Calculated properties

alpha-quartz silicon dioxide (P3₂21, #154), complex of silicon-site phosphorus and silicon-site boron, charge -1, spin 1/2, about C1 symmetry, nucleus: P with 4 O at 1.60 to 1.75 Å, part of the defect and with the most spin by HSE06 (remark: this charge is never the stable one; the isotropic part lacks core polarization) -> smallest-magnitude principal value of the ³¹P hyperfine tensor 2957 MHz, ³¹P principal hyperfine coupling constant (intermediate in magnitude) 2998 MHz, ³¹P principal hyperfine coupling constant (largest in magnitude) 3371 MHz
zinc-blende GaAs (F-43m), P on Ga's site, charge +1, spin 1/2, about C3v symmetry, nucleus: P with 4 As at 2.42 to 2.46 Å, part of the defect, 2.46 Å from the atom with the most spin by HSE06 (remark: the isotropic part lacks core polarization) -> smallest-magnitude principal value of the ³¹P hyperfine tensor 2902 MHz, ³¹P principal hyperfine coupling constant (intermediate in magnitude) 2902 MHz, ³¹P principal hyperfine coupling constant (largest in magnitude) 2938 MHz
zincblende Si₀.₅Ge₀.₅ (F4̄3m, #216), complex of a hydrogen interstitial and silicon-site phosphorus, an ordered alloy, charge +1, spin 1/2, about C3v symmetry, nucleus: P with 1 H at 1.50 Å and 3 Ge at 2.37 to 2.38 Å, part of the defect, 3.35 Å from the atom with the most spin by HSE06 (remark: this charge is never the stable one; the isotropic part lacks core polarization) -> smallest-magnitude principal value of the ³¹P hyperfine tensor 336 MHz, ³¹P principal hyperfine coupling constant (intermediate in magnitude) 336 MHz, ³¹P principal hyperfine coupling constant (largest in magnitude) 579 MHz
3C-gallium(III) phosphide, phosphorus-site oxygen, charge 0, spin 1/2, about C3v symmetry, nucleus: P with 4 Ga at 2.35 to 2.39 Å, 4.42 Å from the atom with the most spin, mean of 6 alike by HSE06 (remark: the isotropic part lacks core polarization) -> smallest-magnitude principal value of the ³¹P hyperfine tensor 1.96 MHz, ³¹P principal hyperfine coupling constant (intermediate in magnitude) 2.12 MHz, ³¹P principal hyperfine coupling constant (largest in magnitude) 8.43 MHz
β-Si3N4 (P63/m), P on Si's site next to interstitial H, charge -1, spin 1/2, about C1 symmetry, nucleus: P with 2 N at 1.74 to 1.76 Å, part of the defect and with the most spin by HSE06 (remark: this charge is never the stable one; the isotropic part lacks core polarization) -> smallest-magnitude principal value of the ³¹P hyperfine tensor 15.8 MHz, ³¹P principal hyperfine coupling constant (intermediate in magnitude) 43.8 MHz, ³¹P principal hyperfine coupling constant (largest in magnitude) 851 MHz
zincblende indium(III) phosphide, vacancy on the indium sublattice, charge -1, spin 1, about C2v symmetry, nucleus: P with 4 In at 2.56 to 2.57 Å, 4.09 Å from the atom with the most spin, mean of 4 alike by HSE06 (remark: a lower, rearranged state exists; the ground state is unsure; the isotropic part lacks core polarization) -> smallest-magnitude principal value of the ³¹P hyperfine tensor 8.12 MHz, ³¹P principal hyperfine coupling constant (intermediate in magnitude) 8.46 MHz, ³¹P principal hyperfine coupling constant (largest in magnitude) 31.6 MHz
wurtzite gallium(III) nitride, nitrogen-site phosphorus, charge +1, spin 1/2, about C1 symmetry, nucleus: P with 4 Ga at 2.23 to 2.29 Å, part of the defect and with the most spin by HSE06 (remark: the isotropic part lacks core polarization) -> smallest-magnitude principal value of the ³¹P hyperfine tensor -119 MHz, ³¹P principal hyperfine coupling constant (intermediate in magnitude) -122 MHz, ³¹P principal hyperfine coupling constant (largest in magnitude) 327 MHz